Simulation summary

Calculations on Cd₂Zn₃S₄Se (11-20) (No. 160) (thickness t = 5.9 Å) with LDA yield an electron affinity of 4.1 eV.